Q: What does optB86b-vdW give for the (110) surface of NbNi2 in Cmcm (7.7 Å film) (remark: doubtful: it includes the strain energy of another functional's geometry)?
A: The surface energy γ is 2.53 J/m^2.

Q: What does HSE03 give for a (001) film of ZnInGa (about 12 Å thick (on the ordered crystal's own axes), with Pb for the outermost Ga)?
A: The calculated energy band gap is 0.00 eV.

Q: What does LDA give for the (010) surface of CsVO3 in Pbcm (12.1 Å film)?
A: The CBM depth below vacuum is 3.16 eV.

Q: What does PBEsol+D3 give for a sheet of BiInTe3 in P21/m (1 layer)?
A: The ionization potential is 5.07 eV.

Task: estimate the DD-r2SCANH result for As substituting for N in PNO in Cc (25% As).
Answer: calculated widest band gap in the vicinity of the Fermi level 5.481 eV and calculated energy gap between occupied and unoccupied states 5.481 eV

Task: estimate the HISS result for a neutral Cu vacancy (site 4 of 11) in Cu11Sb3 in Pm (28-atom cell).
Answer: DOS within ~0.4 eV of E$_F$ 0.196 states/eV per atom

Task: estimate the PET-OMat-S (machine-learned potential) result for CsRb$_3$Cd$_2$Pb$_2$ in #6.
Answer: transverse elastic wave velocity in the polycrystal 1.018 km s⁻¹ and θ$_D$ from elastic constants 93.96 K

Q: What does MEAM (force field) give for a (001)-oriented Co$_8$Cu surface in #139 (7.0 Å film)?
A: The surface energy γ is 2.09 J/m^2.

Task: estimate the rVV10 result for a neutral native Mn interstitial in Mn$_2$Cl$_2$BrI in #8 (24-atom cell) (remark: doubtful: the moment doesn't fit the electron count, so bands are partly filled on this k-mesh).
Answer: net spin magnetization integrated over the cell 4.334 Bohr magnetons and highest spin magnetic moment among all atomic sites 4.345 Bohr magnetons

Task: estimate the r2SCAN result for a (10$\bar{1}$0)-oriented Cu$_4$Zn$_3$Al$_2$ surface in #164 (14.3 Å film).
Answer: calculated energy band gap 0.00 eV

Task: estimate the optPBE-vdW result for a neutral Mo-site vacancy (site 2 of 2) in Mo$_2$Rh$_5$Co in #38 (32-atom cell, from the pure elements) (remark: doubtful: it includes the strain energy of another functional's geometry).
Answer: energy of formation 2.30 eV

Task: estimate the r2SCAN result for TaWMo$_4$RuIr in #25.
Answer: crystal density 13.87 g/cm^3, mean distance to the closest neighbouring atom 2.559 Å, unit cell dimension a 4.974 Å, b 4.977 Å, c lattice constant 5.039 Å and average nearest-neighbor distance around W (CN = 14) 2.899 Å

Task: estimate the PBEsol result for La substituting for Ti in anatase TiO2 in I41/amd (1 in 10).
Answer: net spin magnetization integrated over the cell 1 Bohr magnetons and highest spin magnetic moment among all atomic sites 0.168 Bohr magnetons

Q: What does HSEsol give for a (010)-oriented CdSnAsSb surface in #9 (17.9 Å film)?
A: The CBM depth below vacuum is 4.29 eV.

Q: What does HSE06+D3 give for Hf$_4$TiSSe$_9$ in #8?
A: The atomic volume is 24.6 Å3/atom.

Q: What does r2SCAN+D3(BJ) give for a Sb atom occupying a Se lattice site in KBiSeTe in #160 (1 in 7)?
A: The net spin magnetization integrated over the cell is 0.902 Bohr magnetons and the highest spin magnetic moment among all atomic sites is 0.282 Bohr magnetons.

Task: estimate the PBEsol result for a neutral Br vacancy (site 4 of 7) in CsBi2Br7 in P-1 (40-atom cell, from the pure elements).
Answer: energy of formation 2.40 eV

Task: estimate the PBEsol result for a (11$\bar{2}$0)-oriented Mg$_2$SeTe surface in #156 (8.8 Å film).
Answer: surface energy γ 0.35 J/m^2

Task: estimate the r2SCAN result for a Pb atom occupying a Mo lattice site in scheelite-type barium molybdate (1 in 4).
Answer: c lattice constant 12.69 Å, average nearest-neighbor distance at the 4-coordinate dopant site 2.101 Å and atomic volume change ΔΩ/Ω$_0$ 3.304 %

Task: estimate the HLE17 result for a (100)-oriented La$_2$Rh$_2$Bi surface in #127 (3.8 Å film) (remark: doubtful).
Answer: DOS within ~0.2 eV of E$_F$ 0.778 states/eV per atom

Task: estimate the HSE06+D3 result for HfZr$_2$S$_6$ in #148.
Answer: calculated lowest direct bandgap 2.338 eV

Q: What does r2SCAN give for a neutral Ir-on-Ga antisite defect in Hf$_5$IrGa$_2$ in #69 (32-atom cell, from the pure elements)?
A: The energy of formation is -0.90 eV.

Task: estimate the r2SCAN result for Co3CuAu5In6 in P31m (middle pair).
Answer: DOS within ~0.4 eV of E$_F$ 0.440 states/eV per atom, spin polarization near the Fermi level -40.09 % and highest spin magnetic moment among all atomic sites 1.829 Bohr magnetons

Q: What does r2SCAN+rVV10 give for a (100)-oriented Ti$_6$CoCu surface in #139 (10.5 Å film)?
A: The work function Φ is 4.05 eV.